When Pt2SSe2Te (space group P3m1) is calculated with PBE+D3(BJ), the V/N is 20 A^3/atom. We ran PBEsol on the (010) monoclinic CdBiO₂Br surface (space group #11) (6.3 Å film) and found that its valence band maximum below the vacuum level is 6.0 eV. We ran LDA on neutral V_O (next to 3 In and 1 Zn) in rhombohedral InScZnO₄ (space group #160) (28-atom cell) and found that its average outward movement of the atoms coordinating the defect site is -0.101 angstrom and its maximum host-atom displacement Δr_max is 0.322 angstrom. We ran PBE+D3(BJ) on hexagonal AlBNAs (space group #187) and found that its lattice parameter a is 3.257 angstrom, its cell parameter along the c axis is 6.611 angstrom, its D_calc is 3.465 g/cm3, its mean distance to the closest neighbouring atom is 1.880 angstrom and its average distance between Al and its 3 nearest neighbours is 1.880 angstrom. Measurements on NbC (Fm-3m) find a mean surface energy of 2.35 J/m². When the (001) surface of rock-salt NbC (space group Fm-3m) (4.4 Å film) is calculated with optB88-vdW (remark: doubtful: it includes the strain energy of another functional's geometry), the surface formation energy is 1.8 J m⁻². We ran MACE-MPA-0 (machine-learned potential) on neutral V_W in trigonal WMoS₂Te₂ (space group #156) (24-atom cell, from the pure elements) (remark: doubtful: it includes the strain energy of another functional's geometry) and found that its formation energy is 1.9 eV. We ran SCAN on Ga3PAs2 (space group Imm2) (remark: doubtful: it includes the strain energy of another functional's geometry) and found that its formation energy from the elements is -0.4 eV atom⁻¹. When orthorhombic MoAl₂ (space group #65) is calculated with PBE, the density of states within about 0.4 eV of the Fermi energy is 0.663 states/eV per atom. We ran r²SCAN+D3(BJ) on neutral Se_Mo (next to 6 S) in trigonal MoWS₃Se (space group #156) (36-atom cell) and found that its calculated ε(lowest unoccupied) − ε(highest occupied) is 0.000 eV. When triclinic Y₂TaNbO₈ (space group #2) is calculated with PBE, the V/N is 13 A^3/atom. When orthorhombic NaLiCrO₄ (space group #63) is calculated with PBEsol, the conduction-band effective mass is 5.44 m_e. We ran TPSS on tetragonal Cd₂ZnS₂Se (space group #119) and found that its calculated band gap is 1.3 eV. When the (11-20) trigonal InAuPdSn surface (space group #156) (6.3 Å film) is calculated with PBEsol, the mean distance to the closest neighbouring atom is 2.694 angstrom, the film thickness (nucleus to nucleus) is 4.112 angstrom and the smallest interatomic separation is 2.661 angstrom. We ran r2SCAN on a neutral Ta vacancy in L12 TaIr3 (space group Pm-3m) (32-atom cell) and found that its average outward movement of the atoms coordinating the defect site is -0.014 angstrom and its maximum host-atom displacement Δr_max is 0.014 angstrom. We ran PBE on the (010) monoclinic In₄Sn surface (space group #12) (7.1 Å film) and found that its workfunction is 4.0 eV. We ran PBEsol on the (001) surface of AgCu6 (space group C2/m) (11.5 Å film) and found that its density of states within about 0.2 eV of the Fermi energy is 0.282 states/eV per atom.